Relaxed structures from a DFT study of Al on Cd's site at the Cd core of the Frank partial of interstitial type in CdTe (F-43m)

They can include metastable forms and reference structures, such as a clean host or a free molecule. Learned potentials proposed many of the starting structures, and made any amorphous part.

The defect in the dipole's cell (AlCd311Te312, charge +1), relaxed in r2SCAN:
624
Lattice="24.1519 -24.6526 0.0031 23.9229 24.6526 -0.1369 0 0 18.5481" pbc="T T T"
Cd 41.658 2.29 -0.079
Te 25.307 3.314 -0.051
Te 33.549 3.412 -0.08
Cd 28.019 4.246 -0.053
Te 19.863 7.135 -0.055
Te 28.039 7.097 -0.087
Cd 22.584 8.014 -0.072
Te 22.672 10.864 -0.088
Cd 25.364 11.796 -0.104
Cd 17.415 12.18 -0.065
Te 17.389 15.012 -0.086
Te 27.923 -15.621 -0.028
Cd 30.613 -14.775 -0.023
Te 14.691 -12.526 0
Te 30.626 -11.957 -0.026
Te 22.637 -11.826 -0.028
Cd 33.396 -11.371 -0.027
Cd 17.258 -11.257 -0.015
Cd 25.305 -10.849 -0.032
Te 33.358 -8.514 -0.028
Te 17.363 -8.412 -0.012
Cd 12.055 -8.162 0.018
Te 25.348 -8.007 -0.032
Cd 36.14 -8.003 -0.008
Cd 19.94 -7.166 -0.025
Cd 28.049 -7.105 -0.033
Te 12.224 -5.336 0.047
Cd 6.762 -5.105 0.009
Te 36.101 -5.124 0.027
Te 19.972 -4.305 -0.023
Te 28.128 -4.248 -0.032
Cd 30.875 -3.448 -0.03
Cd 22.644 -3.308 -0.029
Te 6.704 -2.287 -0.003
Te 22.627 -0.45 -0.035
Te 30.952 -0.537 -0.036
Cd 17.054 0.306 -0.028
Cd 25.343 0.461 -0.03
Te 17.016 3.32 0.024
Cd 19.74 4.252 -0.031
Te 11.855 8.548 0.027
Cd 14.694 8.758 -0.021
Te 14.639 11.627 -0.031
Cd 33.567 0.576 0.283
Cd 11.82 5.789 0.297
Cd 37.73 1.97 1.099
Te 8.069 1.551 2.009
Te 43.107 -2.349 2.133
Cd 40.489 -1.386 2.069
Cd 13.665 -1.041 2.092
Cd 45.496 2.39 2.141
Cd 34.575 8.69 2.137
Te 40.246 -5.821 2.216
Cd 42.998 -5.156 2.191
Te 16.009 -4.682 2.236
Cd 8.048 -1.247 2.228
Te 40.335 1.401 2.217
Cd 5.366 2.387 2.182
Te 12.86 4.103 2.237
Te 37.413 4.522 2.21
Cd 39.976 5.777 2.152
Te 23.957 7.08 2.248
Te 32.101 7.216 2.203
Cd 26.657 8.025 2.231
Te 26.725 10.872 2.214
Te 34.693 11.532 2.171
Cd 21.372 11.862 2.236
Cd 29.387 11.906 2.191
Te 21.41 14.699 2.216
Te 29.452 14.756 2.186
Cd 24.101 15.602 2.201
Cd 16.091 16.013 2.236
Cd 32.04 15.966 2.182
Te 24.102 18.434 2.181
Cd 26.755 19.415 2.18
Cd 24.114 23.222 2.158
Te 24.202 -23.261 2.277
Te 21.385 -19.449 2.293
Cd 24.011 -18.428 2.29
Te 16.015 -16.064 2.306
Te 31.921 -15.757 2.285
Te 23.959 -15.602 2.289
Cd 18.615 -14.901 2.297
Cd 26.616 -14.64 2.285
Te 34.687 -12.364 2.318
Te 18.659 -12.069 2.301
Cd 13.295 -11.751 2.322
Te 26.63 -11.809 2.289
Cd 21.27 -10.927 2.291
Cd 29.33 -10.946 2.289
Te 37.434 -9.07 2.308
Te 21.317 -8.08 2.291
Te 29.358 -8.106 2.288
Cd 15.948 -7.54 2.276
Cd 32.109 -7.398 2.286
Cd 23.985 -7.083 2.289
Te 8.221 -5.858 2.304
Te 32.131 -4.517 2.301
Te 24.04 -4.231 2.283
Cd 18.565 -3.401 2.297
Cd 26.743 -3.316 2.285
Te 2.829 -2.403 2.317
Te 18.508 -0.515 2.295
Te 26.779 -0.459 2.275
Cd 29.504 0.433 2.277
Cd 21.208 0.469 2.279
Te 21.162 3.331 2.285
Te 29.444 3.299 2.252
Cd 23.894 4.229 2.269
Cd 32.115 4.335 2.255
Cd 15.646 4.582 2.268
Te 5.045 5.2 2.27
Cd 7.692 6.087 2.276
Te 15.84 7.5 2.285
Cd 18.591 8.214 2.265
Te 18.644 11.072 2.255
Cd 13.343 12.716 2.287
Te 13.431 -8.913 2.354
Cd 10.798 -4.601 2.36
Cd 34.911 -3.924 2.35
Te 34.905 -0.927 2.355
Cd 10.536 9.463 2.378
Te 10.867 -1.762 2.452
Cd 37.084 0.058 4.007
Te 39.021 -2.05 4.384
Cd 11.779 5.464 4.446
Cd 38.924 -4.842 4.527
Cd 44.375 -1.421 4.468
Te 3.996 1.437 4.483
Te 44.276 1.386 4.465
Cd 8.966 2.357 4.536
Cd 35.861 5.076 4.538
Te 41.393 5.074 4.479
Te 28.043 7.091 4.543
Te 35.966 7.925 4.461
Cd 30.703 8.143 4.514
Cd 38.501 9.282 4.488
Te 30.759 11.006 4.511
Cd 25.372 11.803 4.534
Cd 33.3 12.333 4.491
Te 25.426 14.645 4.518
Cd 28.088 15.645 4.507
Cd 20.117 15.698 4.534
Te 20.125 18.518 4.512
Te 28.103 18.485 4.489
Cd 22.808 19.412 4.502
Te 22.849 22.24 4.476
Cd 25.499 -22.247 4.555
Te 25.296 -19.421 4.601
Cd 20.085 -18.525 4.621
Cd 27.933 -18.447 4.592
Te 20.008 -15.714 4.618
Te 27.92 -15.626 4.597
Cd 30.605 -14.772 4.584
Cd 22.638 -14.656 4.611
Te 14.7 -12.532 4.63
Te 30.627 -11.951 4.605
Te 22.635 -11.824 4.613
Cd 33.388 -11.327 4.632
Cd 17.254 -11.233 4.608
Cd 25.304 -10.853 4.61
Te 9.506 -9.48 4.64
Te 33.359 -8.48 4.614
Te 17.345 -8.386 4.594
Te 25.343 -8.011 4.61
Cd 36.143 -7.968 4.626
Cd 19.936 -7.179 4.609
Cd 28.044 -7.115 4.611
Cd 6.794 -5.074 4.602
Te 19.982 -4.317 4.597
Te 28.104 -4.261 4.611
Cd 14.692 -3.934 4.627
Cd 30.837 -3.431 4.612
Cd 22.652 -3.31 4.599
Te 6.82 -2.244 4.571
Cd 4.133 -1.381 4.612
Te 22.638 -0.453 4.586
Te 30.864 -0.539 4.628
Cd 17.101 0.402 4.62
Cd 33.576 0.383 4.609
Cd 25.353 0.461 4.586
Cd 41.628 2.277 4.572
Te 25.312 3.312 4.584
Te 33.544 3.336 4.551
Te 16.97 3.359 4.585
Cd 28.027 4.235 4.568
Cd 19.722 4.252 4.595
Te 8.972 5.162 4.6
Te 19.864 7.135 4.586
Cd 22.587 8.012 4.569
Te 11.839 8.309 4.631
Cd 14.646 8.73 4.588
Te 22.681 10.864 4.552
Te 14.601 11.596 4.607
Cd 17.38 12.153 4.571
Te 17.372 14.988 4.558
Cd 12.031 -8.115 4.67
Te 12.138 -5.281 4.747
Te 36.092 -5.081 4.675
Te 14.581 -1.076 4.68
Te 11.709 1.759 4.938
Cd 11.541 -1.1 5.079
Cd 37.736 1.999 5.712
Cd 40.469 -1.379 6.7
Te 40.229 -5.813 6.85
Cd 42.982 -5.151 6.83
Te 43.086 -2.344 6.787
Te 7.669 1.394 6.8
Cd 45.544 2.375 6.771
Cd 32.103 4.344 6.832
Te 37.399 4.538 6.837
Cd 39.969 5.785 6.789
Te 32.093 7.222 6.83
Cd 34.565 8.698 6.779
Te 34.689 11.537 6.811
Cd 29.39 11.901 6.836
Te 29.449 14.751 6.827
Cd 24.102 15.603 6.835
Cd 32.03 15.971 6.819
Te 24.115 18.437 6.817
Cd 26.772 19.421 6.806
Cd 24.121 23.238 6.787
Te 24.267 -23.242 6.897
Te 21.393 -19.461 6.935
Te 29.204 -19.402 6.922
Cd 24.012 -18.432 6.918
Te 16.009 -16.055 6.948
Te 31.907 -15.712 6.916
Te 23.967 -15.606 6.925
Cd 18.607 -14.886 6.929
Cd 26.628 -14.649 6.922
Te 34.692 -12.401 6.929
Te 18.646 -12.054 6.931
Cd 13.298 -11.766 6.946
Te 26.634 -11.816 6.926
Cd 29.333 -10.951 6.926
Cd 21.264 -10.926 6.932
Te 37.423 -9.057 6.942
Te 21.31 -8.078 6.931
Te 29.362 -8.11 6.928
Cd 15.976 -7.602 6.941
Cd 32.109 -7.38 6.933
Cd 23.979 -7.082 6.927
Te 8.164 -5.852 6.949
Te 16.093 -4.751 6.928
Te 32.135 -4.503 6.929
Te 24.025 -4.231 6.926
Cd 18.609 -3.385 6.915
Cd 26.73 -3.322 6.93
Te 2.843 -2.393 6.913
Te 18.55 -0.507 6.915
Te 26.734 -0.465 6.923
Cd 29.443 0.437 6.933
Cd 21.237 0.475 6.904
Te 40.312 1.404 6.875
Cd 5.064 2.441 6.879
Te 21.157 3.336 6.911
Te 29.432 3.303 6.89
Cd 23.89 4.228 6.899
Cd 7.712 6.148 6.907
Te 23.964 7.078 6.884
Te 15.817 7.485 6.917
Cd 26.665 8.022 6.862
Cd 18.586 8.213 6.903
Cd 10.54 9.405 6.921
Te 26.729 10.869 6.85
Te 18.637 11.07 6.891
Cd 21.369 11.861 6.868
Cd 13.336 12.729 6.925
Te 21.41 14.7 6.853
Cd 16.082 16.02 6.871
Te 13.442 -8.933 6.966
Cd 34.912 -3.884 7.019
Cd 8.072 -1.418 6.955
Te 34.904 -0.885 6.954
Cd 15.907 4.533 6.976
Cd 10.694 -4.526 7.082
Te 12.979 4.715 7.102
Te 10.748 -1.756 7.597
Te 12.012 2.133 7.645
Cd 37.028 0.045 8.666
Te 14.539 -0.912 8.82
Cd 33.378 0.588 8.833
Cd 9.212 2.518 8.805
Te 38.981 -2.056 9.008
Cd 44.351 -1.425 9.129
Te 44.279 1.387 9.088
Te 41.385 5.074 9.115
Te 35.963 7.94 9.104
Cd 38.497 9.298 9.132
Cd 33.298 12.333 9.134
Cd 28.077 15.633 9.145
Te 20.129 18.539 9.148
Te 28.074 18.469 9.134
Cd 22.817 19.426 9.13
Te 22.84 22.255 9.106
Cd 25.45 -22.23 9.249
Te 25.289 -19.406 9.242
Cd 20.076 -18.52 9.25
Cd 27.926 -18.435 9.243
Te 20.003 -15.709 9.246
Te 27.927 -15.616 9.246
Cd 22.637 -14.661 9.243
Te 30.632 -11.947 9.248
Te 22.638 -11.828 9.246
Cd 25.306 -10.852 9.244
Te 33.36 -8.497 9.246
Te 25.347 -8.01 9.244
Cd 28.048 -7.112 9.248
Cd 38.9 -4.851 9.164
Te 28.116 -4.255 9.248
Cd 14.668 -3.756 9.157
Cd 22.64 -3.311 9.246
Te 22.616 -0.453 9.239
Cd 17.057 0.306 9.245
Cd 25.328 0.463 9.242
Te 3.929 1.424 9.23
Cd 41.63 2.277 9.215
Te 25.304 3.314 9.221
Te 33.52 3.419 9.173
Cd 28.017 4.245 9.2
Cd 19.742 4.25 9.242
Cd 35.904 5.096 9.184
Te 9.053 5.258 9.216
Te 19.866 7.134 9.219
Te 28.041 7.096 9.184
Cd 22.588 8.011 9.201
Cd 30.711 8.124 9.162
Cd 14.696 8.76 9.248
Te 22.676 10.863 9.187
Te 30.763 10.992 9.152
Te 14.641 11.63 9.229
Cd 25.368 11.794 9.169
Cd 17.415 12.192 9.212
Te 25.418 14.636 9.154
Te 17.384 15.025 9.196
Cd 20.131 15.718 9.17
Cd 30.617 -14.766 9.252
Te 14.687 -12.519 9.278
Cd 33.401 -11.356 9.251
Cd 17.256 -11.255 9.261
Te 9.508 -9.483 9.269
Te 17.361 -8.41 9.264
Cd 12.056 -8.164 9.293
Cd 36.133 -7.952 9.262
Cd 19.937 -7.167 9.25
Te 12.226 -5.337 9.321
Cd 6.765 -5.107 9.283
Te 36.073 -5.066 9.339
Te 19.968 -4.305 9.252
Cd 30.86 -3.456 9.256
Te 6.705 -2.288 9.271
Cd 4.043 -1.395 9.26
Te 30.834 -0.545 9.274
Te 17.018 3.32 9.297
Te 11.857 8.55 9.301
Cd 11.822 5.791 9.571
Cd 37.712 1.988 10.334
Cd 40.382 -1.314 11.31
Te 8.072 1.551 11.28
Te 43.003 -2.323 11.434
Cd 13.671 -1.045 11.367
Cd 45.502 2.397 11.404
Cd 39.947 5.762 11.427
Cd 34.563 8.695 11.432
Cd 24.108 23.223 11.43
Te 24.205 -23.259 11.548
Te 40.222 -5.783 11.498
Cd 42.981 -5.137 11.464
Te 16.008 -4.682 11.512
Cd 8.054 -1.246 11.498
Te 40.291 1.448 11.528
Cd 5.37 2.39 11.451
Te 29.419 3.316 11.532
Te 12.861 4.103 11.51
Cd 23.895 4.227 11.544
Cd 32.101 4.308 11.533
Te 37.377 4.51 11.505
Cd 15.648 4.582 11.54
Te 5.048 5.203 11.542
Cd 7.694 6.089 11.549
Te 23.959 7.078 11.522
Te 32.101 7.197 11.478
Cd 26.66 8.022 11.504
Cd 18.592 8.215 11.537
Te 26.728 10.87 11.487
Te 18.645 11.074 11.527
Te 34.688 11.536 11.455
Cd 21.374 11.864 11.507
Cd 29.391 11.9 11.47
Cd 13.348 12.707 11.547
Te 21.411 14.701 11.487
Te 29.456 14.751 11.461
Cd 24.102 15.602 11.472
Cd 16.089 16.045 11.516
Cd 32.042 15.963 11.455
Te 24.103 18.434 11.451
Cd 26.756 19.416 11.452
Te 21.391 -19.443 11.567
Cd 24.016 -18.421 11.562
Te 16.007 -16.075 11.581
Te 31.923 -15.755 11.558
Te 23.964 -15.595 11.564
Cd 18.606 -14.907 11.569
Cd 26.622 -14.63 11.559
Te 34.689 -12.362 11.591
Te 18.655 -12.074 11.574
Cd 13.293 -11.75 11.602
Te 26.642 -11.799 11.563
Cd 21.267 -10.931 11.564
Cd 29.342 -10.924 11.563
Te 37.441 -9.082 11.55
Te 13.429 -8.913 11.631
Te 21.314 -8.083 11.565
Te 29.387 -8.084 11.564
Cd 15.947 -7.54 11.552
Cd 32.141 -7.347 11.562
Cd 23.982 -7.087 11.563
Te 8.224 -5.861 11.576
Cd 10.8 -4.602 11.634
Te 32.2 -4.465 11.572
Te 24.033 -4.235 11.559
Cd 18.563 -3.402 11.573
Cd 26.736 -3.324 11.566
Te 2.824 -2.402 11.59
Te 18.508 -0.515 11.572
Te 26.741 -0.466 11.559
Cd 21.207 0.469 11.557
Cd 29.442 0.464 11.59
Te 21.163 3.33 11.56
Te 15.841 7.5 11.555
Cd 34.982 -3.763 11.703
Te 10.871 -1.763 11.725
Cd 10.537 9.465 11.651
Te 35.223 -0.848 11.846
Te 38.977 -2.013 13.74
Cd 44.357 -1.417 13.728
Te 44.299 1.39 13.737
Te 41.394 5.078 13.745
Cd 11.779 5.463 13.72
Te 35.963 7.916 13.748
Te 22.831 22.241 13.742
Cd 25.506 -22.243 13.821
Cd 38.897 -4.852 13.831
Te 6.826 -2.245 13.841
Cd 33.485 0.369 13.799
Te 4.002 1.438 13.753
Cd 8.965 2.356 13.81
Te 33.534 3.319 13.828
Cd 35.846 5.076 13.843
Te 28.042 7.098 13.823
Cd 22.586 8.011 13.842
Cd 30.714 8.125 13.797
Cd 38.502 9.276 13.766
Te 22.681 10.863 13.824
Te 30.761 10.992 13.789
Cd 25.372 11.801 13.806
Cd 17.379 12.157 13.84
Cd 33.294 12.336 13.773
Te 25.428 14.643 13.789
Te 17.373 14.994 13.825
Cd 28.089 15.644 13.778
Cd 20.118 15.701 13.803
Te 20.124 18.524 13.773
Te 28.106 18.483 13.76
Cd 22.81 19.411 13.771
Te 25.298 -19.418 13.873
Cd 20.084 -18.518 13.891
Cd 27.935 -18.448 13.866
Te 20.007 -15.709 13.889
Te 27.918 -15.627 13.871
Cd 30.603 -14.776 13.858
Cd 22.638 -14.655 13.884
Te 14.7 -12.539 13.907
Te 30.62 -11.956 13.879
Te 22.635 -11.823 13.886
Cd 33.38 -11.338 13.906
Cd 17.254 -11.237 13.883
Cd 25.304 -10.854 13.883
Te 9.504 -9.479 13.918
Te 33.353 -8.492 13.886
Te 17.344 -8.39 13.869
Cd 12.03 -8.115 13.948
Cd 36.147 -8.059 13.883
Te 25.345 -8.012 13.883
Cd 19.935 -7.181 13.884
Cd 28.047 -7.12 13.883
Te 36.105 -5.183 13.912
Cd 6.796 -5.074 13.873
Te 19.979 -4.319 13.872
Te 28.108 -4.265 13.885
Cd 14.691 -3.934 13.903
Cd 30.85 -3.471 13.883
Cd 22.649 -3.311 13.876
Cd 4.141 -1.38 13.877
Te 30.826 -0.567 13.897
Te 22.634 -0.454 13.869
Cd 17.101 0.403 13.896
Cd 25.348 0.46 13.884
Cd 41.663 2.286 13.854
Te 25.306 3.311 13.864
Te 16.97 3.36 13.86
Cd 28.013 4.248 13.853
Cd 19.722 4.251 13.869
Te 8.971 5.162 13.874
Te 19.863 7.134 13.858
Te 11.84 8.308 13.903
Cd 14.648 8.726 13.859
Te 14.602 11.591 13.874
Te 12.137 -5.281 14.023
Te 14.581 -1.076 13.957
Al 36.833 -0.436 13.952
Te 11.708 1.758 14.21
Cd 11.541 -1.101 14.352
Cd 37.71 1.82 14.917
Te 35.108 -1.042 16.039
Cd 45.565 2.384 16.042
Cd 24.134 23.238 16.037
Te 40.242 -5.813 16.127
Cd 42.997 -5.162 16.103
Te 43.083 -2.351 16.054
Cd 40.486 -1.35 16.074
Te 7.668 1.393 16.074
Te 40.315 1.424 16.14
Cd 32.103 4.303 16.115
Te 37.411 4.394 16.074
Cd 39.935 5.738 16.051
Te 32.1 7.194 16.114
Cd 26.661 8.025 16.141
Cd 34.558 8.695 16.063
Te 26.726 10.871 16.126
Te 34.686 11.533 16.089
Cd 21.368 11.859 16.139
Cd 29.389 11.899 16.107
Te 21.411 14.698 16.119
Te 29.447 14.75 16.1
Cd 24.103 15.601 16.105
Cd 16.087 16.017 16.143
Cd 32.026 15.974 16.094
Te 24.118 18.434 16.083
Cd 26.775 19.42 16.075
Te 24.282 -23.242 16.166
Te 21.396 -19.456 16.203
Te 29.202 -19.405 16.197
Cd 24.016 -18.43 16.191
Te 16.003 -16.093 16.219
Te 31.904 -15.717 16.189
Te 23.967 -15.604 16.198
Cd 18.595 -14.903 16.202
Cd 26.628 -14.648 16.197
Te 34.692 -12.408 16.2
Te 18.644 -12.066 16.204
Cd 13.297 -11.77 16.222
Te 26.632 -11.816 16.2
Cd 29.332 -10.952 16.202
Cd 21.26 -10.93 16.205
Te 37.435 -9.088 16.217
Te 13.441 -8.936 16.241
Te 21.31 -8.081 16.204
Te 29.366 -8.111 16.202
Cd 15.975 -7.604 16.216
Cd 32.114 -7.383 16.21
Cd 23.979 -7.081 16.199
Te 8.162 -5.85 16.224
Te 16.093 -4.753 16.203
Te 32.166 -4.51 16.203
Te 24.03 -4.228 16.199
Cd 34.972 -3.963 16.227
Cd 18.608 -3.386 16.19
Cd 26.736 -3.317 16.203
Te 2.853 -2.394 16.177
Cd 8.072 -1.418 16.228
Te 18.549 -0.508 16.192
Te 26.765 -0.459 16.206
Cd 21.235 0.475 16.185
Cd 29.481 0.457 16.226
Cd 5.063 2.439 16.153
Te 21.155 3.336 16.188
Te 29.425 3.311 16.173
Cd 23.887 4.231 16.18
Cd 7.711 6.143 16.181
Te 23.961 7.08 16.16
Te 15.815 7.486 16.193
Cd 18.584 8.211 16.175
Cd 10.537 9.399 16.193
Te 18.636 11.068 16.159
Cd 13.342 12.703 16.202
Cd 15.905 4.534 16.25
Cd 10.693 -4.525 16.357
Te 12.977 4.714 16.376
Te 10.748 -1.755 16.871
Te 12.01 2.132 16.918
Te 14.537 -0.913 18.094
Cd 36.918 -0.04 18.094
Cd 9.21 2.515 18.08
Te 38.983 -2.059 18.338
Cd 14.667 -3.756 18.432
Cd 44.4 -1.422 18.365
Te 44.3 1.386 18.352
Cd 35.943 5.067 18.425
Te 41.389 5.08 18.377
Te 35.98 7.912 18.364
Cd 30.709 8.124 18.43
Cd 38.505 9.291 18.399
Te 30.761 10.992 18.424
Cd 33.293 12.337 18.407
Te 25.414 14.638 18.428
Cd 28.074 15.635 18.417
Cd 20.136 15.707 18.441
Te 20.142 18.526 18.416
Te 28.071 18.47 18.408
Cd 22.827 19.42 18.401
Te 22.879 22.248 18.364
Cd 25.45 -22.233 18.528
Te 25.285 -19.41 18.516
Cd 20.082 -18.518 18.519
Cd 27.922 -18.44 18.518
Te 20.004 -15.708 18.519
Cd 22.637 -14.659 18.516
Te 9.505 -9.48 18.543
Cd 38.929 -4.854 18.452
Cd 4.042 -1.397 18.531
Te 3.929 1.423 18.506
Te 9.052 5.255 18.492
